Gd4BiSbS4 in P4/mmm | HISS | net magnetic moment μ 2.8 μ_B/atom
Cu4Ti3 in I4/mmm, tetragonal, +1.5% uniaxial strain along [110], other dimensions held | SOGGA | net magnetic moment μ 0.0 μ_B/atom
Co4Cu5Ni in P2/m, monoclinic | GGA-PBEsol | net magnetic moment μ 0.7 μ_B/atom
CoCu in Pm-3m, cubic | r²SCAN | net magnetic moment μ 0.9 μ_B/atom
AcMnO6Te in P-31c, trigonal | GGA-PBEsol | net magnetic moment μ 0.4 μ_B/atom
S3SeSnV in Pm, monoclinic, on the lattice of TaSnS3Se | r²SCAN+rVV10 | net magnetic moment μ 0.2 μ_B/atom
GaS4V2 in Fd-3m, cubic | r²SCAN (remark: not the ground state) | net magnetic moment μ 0.7 μ_B/atom
V2Nb2S5Se3 in Pm, spins ferromagnetic | SOGGA11 | net magnetic moment μ 0.1 μ_B/atom
YInMn2O7 in Imma | r²SCAN-L | net magnetic moment μ 0.5 μ_B/atom
ordered Hf0.5Zr0.5CoPtZn in P-4m2, tetragonal | r²SCAN | net magnetic moment μ 0.3 μ_B/atom
Co2Ga3RuSc3 in P-62m, hexagonal | r²SCAN (remark: doubtful) | net magnetic moment μ 0.2 μ_B/atom
LiMnAs in P4/nmm, +0.5% biaxial strain in the (100) plane | GGA-PBEsol | net magnetic moment μ 0.0 μ_B/atom